Computed values

GGA-PBEsol gives Cd2Zr3O8 (No. 12) (+0.5% (010) biaxial strain) an E_strained − E_unstrained of 0.359 meV per atom and a ⟨σ∥⟩ (tension positive) of 1.078 GPa.
r²SCAN+rVV10 gives As2Ga2S3Te3 (No. 160) (-0.5% (0001) biaxial strain) an E_strained − E_unstrained of 0.355 meV per atom and a ⟨σ∥⟩ (tension positive) of -0.523 GPa.